First-principles data

Formula, Symmetry, Case, Theory, Remark, Result
monoclinic HfO2, P21/c, "Fe on Hf's site, charge -1, 5 unpaired electrons", HSE06, -, distance between Fe and its 7th closest O neighbour 2.46 Å; spring constant along the line from iron to the 7th closest oxygen atom -2.5 eV/Å²
wurtzite GaN, P63mc, "Li on Ga's site, charge 0, Cs but nearly C3v symmetry, atom: the defect's Li, with 4 N as neighbours", r2SCAN, -, "ω_E (stiffest axis, all other atoms clamped) 473 1/cm; single-atom vibrational frequency along the axis of intermediate stiffness with all other atoms frozen 391 1/cm; lowest vibrational wavenumber from the single-atom partial Hessian (all other atoms frozen) 320 1/cm"
amorphous Ga-Zn oxide (Ga:Zn = 1:2), -, "Zn atom (neighbours O at 2.01, 2.01 and 2.13 Å; nearest metal Ga at 2.68 Å; 3.33 Å from the defect) at an O vacancy holding one H (charge 0; as H on metal; the missing O was bonded to 2 Ga and 2 Zn; nearest metals Ga at 1.8 Å, Zn at 2.6 Å, Zn at 2.8 Å, Zn at 3.3 Å and Ga at 3.4 Å)", LAK on r²SCAN geometries, not checked against measurements; a learned potential made the glass; the isotropic part lacks core polarization; this form is never the stable one in HSE06, isotropic part of the ⁶⁷Zn hyperfine interaction 248 MHz; ⁶⁷Zn hyperfine tensor eigenvalue closest to zero 236 MHz; intermediate-magnitude principal component of the zinc-67 hyperfine interaction 239 MHz; largest-magnitude principal component of the zinc-67 hyperfine interaction 269 MHz
Ru substituting for one Si atom at a depth of 1.5 Å in Si-terminated IrSi(011), -, "crystal axes b, a, c in order of increasing length", rev-vdW-DF2, "this method missed its lab check on pure metals; a whole plane shifted sideways, so it may depend on the slab's size", substitution energy of Ru for Si relative to bulk Ru and bulk Si 2.76 eV
clean monoclinic ZrO2(-111) surface, -, "surface Zr atom (bonded to 6 O, and to N of the adsorbate; 1.0 Å below the adsorbate-free surface's top heavy atom) beside intact adsorbed SiMe2(NMe2)2, adsorbate coverage of 0.75 per nm²", HSE06 ΔSCF on r²SCAN+rVV10 geometries, "its lab check passed, but had no case like this; less sure for a transition metal in a compound", Zr 3d5/2 binding energy shift relative to the substrate peak 0.18 eV
the gas-phase ion-pair formation e⁻ + NEt2 → CH3CHNCH2CH3⁺ + H⁻ + e⁻, -, parent molecule: diethylaminyl radical, PBE0-D3(BJ)//ωB97X-D3(BJ), not checked against measurements, thermochemical onset at 0 K 9.12 eV
"P21/c Hf0.5Zr0.5O2 with 6.25% of the cations replaced by Ba, charge-balanced by O vacancies at 3.12% site concentration", -, "stress-free, Hf15Zr15Ba2O62 SQS supercell, one configuration", HSE06 on r²SCAN+rVV10 geometries, not checked against measurements, "HOMO energy relative to the polar Pca2_1 phase, anion-aligned -0.02 eV; conduction-band offset relative to the polar Pca21 phase (anion-aligned) 0.09 eV"
gas-phase ion-pair formation e⁻ + Co(acac)2 → Co(acac)⁺ + acac⁻ + e⁻, -, acac: acetylacetonato, r²SCAN-D4//ωB97X-D3(BJ), not checked against measurements, thermochemical onset at 0 K 8.42 eV
CH2CNHCH* dissociation to CH2CNHC* + H* on the CoSi(100) surface exposing both Co and Si, -, -, harmonic transition-state theory on optB88-vdW//rev-vdW-DF2, the same calculation in rev-vdW-DF2 missed its lab check on barriers, "log10 of the forward rate coefficient in s⁻¹ at 200 °C 3.7; log10 of the forward rate coefficient in s⁻¹ at 300 °C 5.3; log10 of the forward rate coefficient in s⁻¹ at 400 °C 6.5; log₁₀(k_−1/s⁻¹), reverse step, per site with θ = 1 for each reacting adsorbate, T = 300 °C 10.7"
polar orthorhombic (Pca21) Hf0.5Zr0.5O2 with Mg on 3.12% of the cation sites and compensating vacancies on 1.56% of the O sites, -, "stress-free, one quasi-random Zr16Hf15MgO63 cell", HSE06, not checked against measurements, K_VRH 206 GPa; shear modulus G (VRH) 106 GPa
CsCl-type NiAl(110) under a thin melt-quenched SiO2 layer deposited with about 4 extra O atoms per nm², -, "layer of 43 atoms per nm², mean of 2 samples, 93 Å² surface cell", LAK + Boltzmann transport, the same calculation in r2SCAN missed its lab check on pure metals; a learned potential made the layer, "degree of diffuse electron scattering, 1 - p (0 when purely specular) 0.802; surface-scattering contribution to the resistivity–thickness product per surface, thick-film limit, averaged over current directions 11.16 μΩ cm nm; thickness-normalized surface resistivity contribution, Δρ·t per surface, thick film, [001] current direction 8.31 μΩ cm nm; thickness-normalized surface resistivity contribution, Δρ·t per surface, thick film, [1-10] current direction 14.02 μΩ cm nm"
"Al(CH3)Cl2(a) → AlCl2(a) + CH3(a), Al3Sc(111), Al/Sc termination", -, -, rev-vdW-DF2, this method puts whole depositions too far uphill, reaction energy for separately adsorbed reactants and products 0.22 eV
cubic boron arsenide, -, "Hf_{B}, charge state +1, off-center Hf, free-carrier scattering neglected, defect concentration 1×10²⁰ cm⁻³", r²SCAN + T-matrix and Boltzmann transport, this method missed its lab check on dopants that give free carriers, average defect scattering rate of 1.5 THz phonons from the force-constant difference alone 0.75 ns⁻¹; average defect scattering rate of 2 THz phonons from the force-constant difference alone 2.6 ns⁻¹; average defect scattering rate of 3 THz phonons from the force-constant difference alone 21 ns⁻¹; average defect scattering rate of 4 THz phonons from the force-constant difference alone 150 ns⁻¹; average defect scattering rate of 6 THz phonons from the force-constant difference alone 92 ns⁻¹; average defect scattering rate of 8 THz phonons from the force-constant difference alone 87 ns⁻¹
gas-phase reaction CH3CCN(CH3)CH3 → CH3N(CH3)CCCH2 + H, -, -, a collision-limit estimate on CCSD(T)//PBE0-D3(BJ) with Lindemann falloff, not checked against measurements, "lg(k_upper / s⁻¹) at 300 °C, 100 Pa of N2 -16.7"
B–O bond cleavage in B(OH)2-OB(OH)2 (a cluster model of B2O3) by OH⁻ in aqueous solution, -, "3 additional explicit water molecules, 1 M etchant, associative mechanism", ωB97M-V/SMD//B3LYP-D4, this method missed its lab check, "gas-phase electronic contribution to the activation free energy at 25 °C 63.2 kJ/mol; solvation part of ΔG_act (continuum model, T = 25 °C) -14.5 kJ/mol; vibrational zero-point term in the activation Gibbs energy at T = 25 °C -5.3 kJ/mol; thermal correction to ΔH‡ at 25 °C (ZPE not included) -0.5 kJ/mol; entropic barrier −TΔS‡ at 25 °C 0.5 kJ/mol"
clean (111) surface of rhodium, -, "C atom (in C5H5; bonded to H and 2 C, and to Rh of the surface; one of 5 alike) of reacted MgCp2 (split into C5H5Mg (on Rh) and C5H5 (on Rh)), adsorbate coverage of 1.01 per nm²", r²SCAN ΔSCF on r²SCAN+rVV10 geometries, not checked against measurements; other products may be lower, "core-level C 1s binding-energy shift (relative to C bonded to H, 2 C and Mg in gaseous MgCp2, after adding the adsorbate-free surface's work function) -0.75 eV; initial-state part of the C 1s shift (relative to C bonded to H, 2 C and Mg in gaseous MgCp2, after adding the adsorbate-free surface's work function) 1.99 eV; final-state (screening) part of the C 1s shift (relative to C bonded to H, 2 C and Mg in gaseous MgCp2, after adding the adsorbate-free surface's work function) -2.74 eV"